DFT results

[r2SCAN+rVV10] Ta3SiBi2 [P1]: formation energy per atom = -0.23 eV atom⁻¹